Computed values

## Nb1 Ta2 W3 [P2/m]
r2SCAN+SOC results
theoretical band gap: 0.00 eV

## Ga1 In3 S2 Se2 [R3m]
r2SCAN-L results
theoretical band gap: 0.98 eV